First-principles data

compound & symmetry & system & theory & remark & result \\
\hline
Al4GaY2Si & Amm2 & biaxial ε_∥ = -1.5%, (001) plane & HSE & doubtful & strain energy 1.460 meV/atom \\
chalcopyrite magnesium silicon nitride & - & biaxial ε_∥ = +2.4%, (001) plane & PET-OMAD-S (machine-learned potential) & - & strain energy 5.758 meV/atom; ⟨σ_∥⟩ (tension positive) 3.474 GPa \\
HfOSe & P4/nmm & -0.75% biaxial strain in the (110) plane & GGA-PBEsol & - & strain energy 1.740 meV/atom; ⟨σ_∥⟩ (tension positive) -2.510 GPa \\
PdCaP & P6_3/mmc & biaxial ε_∥ = +1%, (10-10) plane & PET-OMat-S (machine-learned potential) & - & strain energy 1.064 meV/atom; ⟨σ_∥⟩ (tension positive) 0.817 GPa \\